Simulation summary

According to HSE06, CdCu2Zn2Se5 (R3m) has a calculated E_g of 0.0 eV.
According to HSE06, WRuIr₂ (P4/mmm, no. 123) has a calculated E_g of 0.0 eV.